SiH3Cl* dissociating to SiH3* + Cl* on Co/Si-terminated CoSi(100) at 0.6 iPr-dad/nm², 1.56 nm² cell, iPr-dad: 1,4-diisopropyl-1,4-diazabutadiene
functional: RPBE//rev-vdW-DF2
remark: not checked against measurements; it may split as it lands
surface reaction energy ΔE, each adsorbate in its own cell: -0.10 eV

Ti2N (No. 136), Pd dissolved, chemical potentials bounded by the elemental phases or spontaneous vacancy formation, competing compounds not considered
functional: optB86b-vdW on r2SCAN geometries
remark: the same calculation in r2SCAN missed its lab check
equilibrium activation energy Q for diffusion via Ti vacancies in the Ti-rich limit, measured from its lowest-energy site: 5.61 eV
equilibrium activation energy for diffusion by the Ti vacancy mechanism, relative to its most stable site (N-rich limit): 3.43 eV

La atom inserted into amorphous Ni50Zr50, optimized from starting points in the largest free-volume pockets, avg. over sites
functional: DFT-r2SCAN
remark: not checked against measurements; a learned potential made the glass
solution energy relative to bulk La: 1.10 eV

gallium zinc oxide (amorphous, 1 Ga per 5 Zn), O atom (bonded to 4 Zn; 3.19 Å from the defect) at interstitial H (charge +1; as a hydroxyl; nearest metals Zn at 2.4 Å, Zn at 2.5 Å, Zn at 2.6 Å, Zn at 2.8 Å and Zn at 2.8 Å)
functional: DFT-r2SCAN
remark: such values missed their lab check; a learned potential made the glass
¹⁷O quadrupolar coupling constant C_Q: 1.83 MHz
η (EFG): 0.86

bare β-Si3N4(10-10), Ru atom (bonded to 10 C, and to Si of the surface) of intact adsorbed RuCp2, coverage 0.76 per nm²
functional: r2SCAN ΔSCF on r2SCAN+rVV10 geometries
remark: not checked against measurements; less sure for a transition metal in a compound
initial-state part of the Ru 3d5/2 shift (relative to Ru bonded to 10 C in gaseous RuCp2): 3.56 eV

cubic ZnS, point defect P_S, μ_tot(q = +1) = 0 μB, μ_tot(q = 0) = 1 μB
functional: DD-r2SCAN
donor level (+1/0) above Ev: 0.61 eV
donor level (+1/0) below Ec: 3.33 eV

N2H4(ad) → NH2NH(ad) + H(ad) on Cp/Ir(111) (Cp precoverage 1.9 × 10¹⁴ cm⁻²), supercell area of 1.61 nm²
functional: rev-vdW-DF2
remark: this method missed its lab check on clean surfaces' barriers; the layer has a lower arrangement that the search missed; any barrier to entering the layer is left out
energy of the activated complex relative to the reactant in the gas phase: -0.60 eV

ZrSiO4 (I41/amd), Au on Zr's site
functional: DD-RSH-CAM
PL band width W(300 K) for electron capture by the -1 state: 0.83 eV

AlRu (No. 221), random distribution of Zn on the Ru sublattice, c = 11.8/100 per lattice site, or 24% relative to Ru sites only
functional: LDA on PBEsol geometries
N(EF): 0.30 states/(eV atom)

H_i near the a-Y2O3/a-SiO2 interface, 3.7 Å inside a-Y2O3 from interface 1, coordinated by 1 O (q = +1) or 3 Y (q = -1)
functional: DFT-HSE06
remark: one site in one model; includes a wider rearrangement of the stack; its depth differs with its charge; this method missed its lab check
E(+1/-1) − EV, with EV of amorphous Y2O3: 3.00 eV
(+1/-1) charge transition level below the CBM of amorphous Y2O3: 2.15 eV
E(+1/-1) − EV, with EV of amorphous SiO2: 4.56 eV
(+1/-1) charge transition level below the CBM of amorphous SiO2: 2.91 eV

ferroelectric t-BaTiO3(001) (P4mm) between (001)-oriented chromium plates with no voltage across them, 17 cation planes thick, ending in BaO, bcc Cr strained to fit the film, started as one domain, polarity named as it started
functional: PBEsol on r2SCAN+rVV10 geometries
remark: not checked against measurements; the film split into two opposed domains, so its polarization and field are only means; carriers spilled into the film in r2SCAN+rVV10, so barriers and fields reflect a pinned band edge, not the interface; rough, as the potential in the film isn't linear
out-of-plane electric field in the film (negative when opposite to the polarization): 0.0 MV/cm

MFM capacitor at V = 0 (film: Pca21 HfO2 (001), both electrodes: Al (111)), 8 cation layers thick, fcc Al strained to match the film, abrupt interfaces, single domain, polarization referenced to cubic fluorite
functional: RPBE on r2SCAN+rVV10 geometries
remark: not checked against measurements; the electrode is strained by up to 7.3%
out-of-plane electric field in the film (negative when opposite to the polarization): 1.1 MV/cm

Ta5N6 (No. 193), Sc hopping between interstitial positions
functional: DFT-r2SCAN
remark: not checked against measurements; the ideal crystal is unstable in this method; a lower path may be missing; may be a little too low, as the path may rely on the cell's periodic images
barrier to migration parallel to the (001) plane: 4.50 eV
upper-bound activation energy for migration in three dimensions: 6.91 eV
formation energy of the highest transition state for Sc migration, referenced to bulk Sc: 3.12 eV

m-ZrO2, vanadium hopping between interstitial positions, path: the lowest for long-range travel along one line, charge +2
functional: DD-r2SCAN
remark: a rival form or path lies close; the supercell may bias an open shell's anisotropy; not checked against measurements
lowest principal value of the elastic dipole difference, saddle point minus orientation-averaged ground state (positive = expansive): 2.2 eV
intermediate principal value of the saddle-point elastic dipole tensor relative to the orientation-averaged ground state (positive = expansive): 7.3 eV
maximum eigenvalue of the elastic dipole difference P_saddle − ⟨Pgs⟩, with ⟨ ⟩ the average over orientations (positive = expansive): 27.3 eV

clean NiAl(110), Cl atom (bonded to W, and to Al of the surface; Cl-W 2.72 Å, Cl-surface Al 2.27 Å) of intact adsorbed WOCl4, surface coverage 1.08 nm⁻²
functional: PBEsol ΔSCF on r2SCAN+rVV10 geometries
remark: not checked against measurements; partly dissociated, with a bond stretched by over 18%
Cl 2p3/2 binding energy shift relative to Cl bonded to W in gas-phase WOCl4 (work function of the adsorbate-free surface added): -2.77 eV

freestanding (111)-oriented monoclinic HfO2 (P21/c) thin film with a thickness of 6 cation layers, clean surfaces, 1 substitutional Si for Hf in a 49 Å² lateral cell, dopants in the outermost cation layer
functional: r2SCAN on r2SCAN+rVV10 geometries
remark: the same calculation in r2SCAN+rVV10 missed its lab check
E_seg (vs. middle of the slab, negative = favorable): -1.814 eV per Si

substrate-free Hf0.5Zr0.5O2 film with a thickness of 6 cation layers, cut parallel to the (010) plane of the polar Pca21 crystal, polar axis c, Hf and Zr in alternate planes, 2×1 cell, bare, doped with 2 Y for Hf and 1 O vacancy per 53 Å² cell, dopants in the second cation layer
functional: r2SCAN+rVV10
remark: not checked against measurements; includes a move of the O vacancy to the surface; the k-mesh can miss a band edge
E_vac − E_VBM at the surface closest to the dopants: 7.22 eV
E_vac − E_VBM at the far surface: 8.11 eV
E_vac − E_CBM at the surface near the dopants: 3.11 eV
EA (far face): 4.01 eV
computed band gap (counting any surface states): 4.1 eV

H at an interstitial site in amorphous Ga-Zn oxide (Ga:Zn = 2:1 at. ratio)
functional: DD-PBE0 + transition-state theory with r2SCAN prefactors
remark: a learned potential made the glass; the activation energy is too high, to judge by measurements
standard deviation among samples of the activation energy of the defect diffusivity D, charge +1, 100 to 400 °C: 0.16 eV

amorphous In-Zn oxide (In:Zn = 2:1), O atom (bonded to 4 In; 2.94 Å from the defect) at an O vacancy (charge 0; the missing O was bonded to 4 In; nearest metals In at 2.0 Å, In at 2.0 Å, In at 2.5 Å, In at 2.6 Å and In at 3.3 Å)
functional: LAK on r2SCAN geometries
remark: such values missed their lab check; a learned potential made the glass; it may ionize in a larger cell; includes a lasting rearrangement of the glass
¹⁷O quadrupolar coupling constant C_Q: 2.10 MHz

RuSi (No. 221), point defect Fe_Si
functional: DFT-r2SCAN
remark: not checked against measurements
defect formation energy of dissolved Fe, chemical potentials fixed by bulk Fe and bulk Si: 0.61 eV

H2O* → OH* + H* on acac-precovered Rh(111) (1.9 acac/nm²), 1.57 nm² cell, acac: acetylacetonate
functional: harmonic transition-state theory on r2SCAN+rVV10//rev-vdW-DF2
remark: the same calculation in rev-vdW-DF2 missed its lab check on clean surfaces' barriers; any barrier to entering the layer is left out; the slab's lower magnetic state isn't used
base-10 logarithm of the reaction probability per incident gas molecule at 300 °C, if not blocked by the layer: -3.1

gaseous InCl3(thf), name: trichloro(tetrahydrofuran)indium
functional: binary-encounter-Bethe (BEB) theory on G0W0 levels//ωB97X-D3(BJ)
remark: not checked against measurements
electron-impact ionisation rate coefficient for Maxwellian electrons at kT = 2 eV: 4.6e-16 m³/s
electron-impact ionisation rate coefficient for Maxwellian electrons at kT = 3 eV: 4.4e-15 m³/s
electron-impact ionisation rate coefficient for Maxwellian electrons at kT = 5 eV: 3.2e-14 m³/s
electron-impact ionisation rate coefficient for Maxwellian electrons at kT = 10 eV: 1.7e-13 m³/s

dissociation of adsorbed Si2H6 into 2 adsorbed SiH3 on Mo(321) at a Br precoverage of 6.3 nm⁻², supercell area of 1.11 nm²
functional: optB88-vdW//rev-vdW-DF2
remark: the same calculation in rev-vdW-DF2 missed its lab check on clean surfaces' barriers; the barrier may be far too high, as the path may not begin at the reactant's lowest pose; the layer rearranges into a higher form than its reference, and a lower one may exist; only an estimate, as no saddle converged
energy of the activated complex relative to the reactant in the gas phase: -0.15 eV

a Si vacancy near the interface of SiO2 on 4H-SiC(1-100), 1.9 Å into the 4H-SiC from interface 1, at a site bonded to 4 C
functional: TASK
remark: one site in one model; shallow levels aren't counted; the defect moves or rebonds away from this site; its rebonding leaves an atom further out short of a bond; a broken-symmetry spin state
favoured charge state with the Fermi energy at the 4H-SiC VBM: 2 e
thermodynamically stable charge state with the Fermi level at the 4H-SiC CBM: -3 e

Nb4N3 (No. 139), Ta diffusion via vacancies, substituting for Nb, as a complex with a vacant Nb site
functional: optB86b-vdW on r2SCAN geometries
remark: the same calculation in r2SCAN missed its lab check
Q at fixed vacancy concentration: 3.30 eV

a Ge vacancy near the interface of pseudomorphic Si on Si0.75Ge0.25(001), 2.1 Å into the Si0.75Ge0.25 from interface 1, at a site bonded to 4 Si
functional: DFT-HSE06
remark: one site in one model; a nearby site is lower; a lower state of another sort isn't counted; this method missed its lab check
thermodynamic transition level ε(0/-1) relative to the Si valence band maximum: 0.63 eV
separation of the Si conduction-band bottom from the 0/-1 charge-state transition level, E_CBM − ε: 0.35 eV
-1/-2 trap level above the Si0.75Ge0.25 valence band edge: 0.63 eV
Ec − E(-1/-2), Si0.75Ge0.25: 0.38 eV
thermodynamic transition level ε(-1/-2) relative to the Si valence band maximum: 0.80 eV
separation of the Si conduction-band bottom from the -1/-2 charge-state transition level, E_CBM − ε: 0.18 eV

gaseous P(SH)3, name: tris(sulfanyl)phosphine
functional: binary-encounter-Bethe (BEB) theory on G0W0 levels//ωB97X-D3(BJ)
remark: this method missed its lab check
total electron ionization (EI) cross-section maximum: 16.8 Å²

aqueous oxidation of the Si-P bond of Si(OH)3-PH2 (a cluster model of phosphorus-doped silicon) by peracetic acid, stepwise oxidation mechanism, 3 additional explicit waters, etchant concentration 1 mol/L
functional: ωB97M-V/SMD//B3LYP-D4
remark: this method missed its lab check
ΔG of the reactant complex vs. separated reactants (25 °C): 19.9 kJ/mol
Gibbs energy of the first transition state relative to the separated reactants (P-O forms, O-O breaks and H transfer, 25 °C): 88.3 kJ/mol
Gibbs energy of the first intermediate relative to the separated reactants (with the bond whole after the oxidant has split, 25 °C): -307.7 kJ/mol
ΔG of TS2 vs. separated reactants (Si–O formation, 25 °C): -285.5 kJ/mol
Gibbs energy of the second intermediate relative to the separated reactants (adduct after the oxidant has split, 25 °C): -296.0 kJ/mol
ΔG of the product complex vs. separated reactants (25 °C): -409.5 kJ/mol

interstitial H in amorphous In-Hf oxide (In:Hf = 5:1), 155-atom sample no. 5
functional: HSE06 + transition-state theory with r2SCAN prefactors
remark: a learned potential made the glass; the activation energy is too high, to judge by measurements on In-Ga-Zn oxides
log10 D (cm²/s) at 100 °C, q = +1: -15.3
log10 D (cm²/s) at 200 °C, q = +1: -12.3
log10 D (cm²/s) at 300 °C, q = +1: -10.4
log10 D (cm²/s) at 400 °C, q = +1: -9.1

SiC (F-43m), F on C's site at the Si core of the Lomer edge dislocation, Burgers vector 1/2⟨110⟩, line along ⟨110⟩, glide plane (001), core structure: 5/7 ring, one defect per 12.3 Å of line
functional: DFT-r2SCAN
remark: an electronic state is unsure; the crystal between the cell's cores is strongly sheared
nearest-neighbor distance of F at the dislocation core, charge state +1: 1.63 angstrom
Löwdin atomic charge of F at the dislocation core (defect charge state +1): -0.48 e
distance of the lowest-energy site from the dislocation core centre, charge state +1: 0.8 angstrom
percentage excess in Voronoi volume, in the pristine core, at its preferred site in charge state +1: 32.7 %

TiSi2 (Cmcm), free-standing 0.8 nm thick (110) film, 14 atomic layers, both faces Si-terminated and cut 0.40 Å above the next Si layer, 300 K, current along [001], by projection on atomic spheres
functional: DFT-r2SCAN
G_layer/G_total (ballistic, layer 7 from the top, Si): 1.0 %

Na2Si2O5 in the amorphous state, one Ar atom, guest in the most stable position of one cell, its centre 2.35 Å from the nearest atom of the empty glass, nearest guest–host pair Ar–Na at 2.73 Å
functional: PBE0-D3(BJ) on r2SCAN+rVV10 geometries
remark: not checked against measurements; a learned potential made the glass
solution energy E_sol (gas-phase reference, negative = bound): 0.37 eV